{"compound": "GdGePt₃", "space_group": "P4mm", "method": "LDA", "magnetization M [μB/atom]": 1.39}
{"compound": "Al4S4BrClI2", "space_group": "P1", "method": "vdW-DF2", "remark": "doubtful", "conduction-band effective mass [m_0]": 0.59}
{"compound": "AsBa₂Br", "space_group": "R3̄m", "method": "LDA", "remark": "doubtful", "orientationally averaged effective hole mass (harmonic average) [m_0]": 1.252}
{"compound": "Sr2CoN2O8", "space_group": "C2/m", "method": "PBEsol+DMFT", "maximum long-time d-shell magnetic moment in the paramagnetic phase [μB]": 2.858, "max. instantaneous d moment [μB]": 2.889}
{"compound": "Ca₃GeO₅", "space_group": "P4̄3m", "system": "(001) plane strained biaxially by -1.5%", "method": "LDA", "ΔE vs. the undeformed cell [meV per atom]": 1.877, "half-trace of the in-plane stress tensor (compression negative) [GPa]": -1.471}
{"compound": "CrRu₃", "space_group": "Pm3̄m", "system": "uniaxial strain ε = +0.8% along [001]", "method": "PBEsol", "mean atomic volume [Å^3/atom]": 13.0}
{"compound": "VCdBr4", "space_group": "C2/m", "system": "spins 120° spiral", "method": "r²SCAN+D3(BJ)", "max. atomic spin moment ms [μB]": 2.554, "energy with respect to the calculation started from parallel spins [meV per V atom]": -1.351}
{"compound": "F₆K₂NNa", "space_group": "Fm3̄m", "method": "evGW0+BSE", "binding energy E_bind of the lowest momentum-direct exciton [eV]": 2.499, "spectral position of the lowest-energy bright exciton [eV]": 4.319, "index of refraction at 589 nm (excitons included)": 1.685}